When the initial uptake of MoCl5 after the inhibitor aniline (100 Pa; a layer with a one-molecule gap in each cell wherever it stays) on bare Mo(110) versus bare amorphous Al2O3 (precursor at 10 Pa) is calculated with transition-state theory on rev-vdW-DF2//r2SCAN+rVV10 (no better than guessing on published processes) (remark: this method missed its lab check on sticking probabilities; first steps on ideal surfaces, not a film's selectivity; one patch of a glass that a learned potential made; this approach missed its lab check on selectivity; uptake on Mo(110) may be too high; uptake on bare Al2O3 may be too high), the log10 of the uptake rate on Mo(110) over that on bare Al2O3 (250 °C) is 0.0 and the log10 of the uptake rate on Mo(110) over that on bare Al2O3 (400 °C) is 0.0.